{"formula": "Nb4MoSn2Si", "sg": "I4/mcm", "xc": "DFT (r2SCAN)", "ħω_p [eV]": 2.90, "root-mean-square Fermi velocity [×10⁵ m/s]": 2.87, "product of resistivity and mean free path [×10⁻¹⁶ Ω m²]": 18.8, "lowest Drude plasma frequency [eV]": 2.60, "largest intraband plasma frequency [eV]": 3.42, "resistivity × MFP along the best axis [×10⁻¹⁶ Ω m²]": 15.2}
{"formula": "Fr2ReCl6", "sg": "Fm-3m", "xc": "r2SCAN+rVV10", "Re 5d orbital occupancy per atom": 4.9, "rhenium 5d band centre (filled states only, valence band top at zero) [eV]": -2.94, "Cl 3p orbital occupancy per atom": 5.5, "chlorine 3p band centre (filled states only, valence band top at zero) [eV]": -2.67}
{"formula": "CsTlTcCl6", "sg": "P-31c", "xc": "r2SCAN+rVV10", "average atomic basin volume of cesium from Bader analysis [Å^3]": 38.2, "average atomic basin volume of thallium from Bader analysis [Å^3]": 35.0, "average atomic basin volume of technetium from Bader analysis [Å^3]": 12.4, "average atomic basin volume of chlorine from Bader analysis [Å^3]": 32.7}
{"formula": "Ti8CuC4", "sg": "C2/m", "xc": "DFT (r2SCAN)", "g(E_F) [per eV per atom]": 0.58}
{"formula": "Sr2PdAuAl4", "sg": "Amm2", "xc": "DFT (r2SCAN)", "ħω_p [eV]": 4.32, "root-mean-square Fermi velocity [×10⁵ m/s]": 6.21, "product of resistivity and mean free path [×10⁻¹⁶ Ω m²]": 17.4, "lowest Drude plasma frequency [eV]": 3.64, "largest intraband plasma frequency [eV]": 4.88, "resistivity × MFP along the best axis [×10⁻¹⁶ Ω m²]": 14.6}
{"formula": "Ta2Nb2Ru", "sg": "I4/mmm", "xc": "DFT (r2SCAN)", "bandwidth of hyperbolic dispersion [eV]": 0.00, "avg. Im ε_inter for λ from 800 to 2500 nm": 52}
{"formula": "MnZrS4", "sg": "P2/m", "xc": "r2SCAN+rVV10 shifted to the HSE06 gap", "calculated offset of the absorption onset above the band gap [eV]": 0.48, "direct absorption onset at α = 10 μm⁻¹ [eV]": 1.50, "direct absorption coefficient at 589 nm [per μm]": 29, "photovoltaic efficiency limit of a 0.5 μm film from direct optical transitions [%]": 15.8}
{"formula": "Sr8Pt2Au3", "sg": "Cmmm", "xc": "DFT (r2SCAN)", "worst-axis resistivity scaling figure of merit ρ_0 × λ [×10⁻¹⁶ Ω m²]": 42.5}